Computed values

NbTi in Pm-3m was studied in PET-OMAD-S (machine-learned potential), where its longitudinal wave speed c_L in a polycrystal equals 4.129 km/s, its isotropic aggregate V_S equals 0.538 km/s and its Debye temperature from elastic constants equals 71.57 K. When Ti0.5Nb0.5 (alloy) is measured, the Debye temperature is 236 K (calorimetric, read from smoothed curve through measured alloy data).

NaSr3BiO6 in #167 (under uniaxial strain of +2.4% in the [1-100] direction) was studied in PBE (remark: doubtful), where its hole effective mass m_h* harmonically averaged over directions equals 2.410 m0.

ordered CaBr1.5Cl0.5 in #6 was studied in r2SCAN, where its electron band mass equals 0.78 m0.

HfCoNiSi2 in #119 was studied in PBEsol, where its net magnetization equals 0.08 μ_B/atom.

Within PBEsol, CuZn3Sn2 in #25 ((100)-plane biaxial strain: +1.5%, cell clamped out of plane) (remark: doubtful) is found to have a strain energy E_s of 3.506 meV/atom.

Within PBE, Zr6Mn8Ni8Ge7 in #225 is found to have a V/N of 13.9 A^3/atom.

LaV5O12 in R-3m was studied in PBE+U, where its net magnetization equals 0.22 μ_B/atom.

ZnO in F-43m (-1.5% biaxial strain in the (111) plane) was studied in r2SCAN, where its computed E_g equals 1.14 eV. Experimentally, unstrained ZnO (zinc blende, F-43m) has a band gap of 3.27 eV.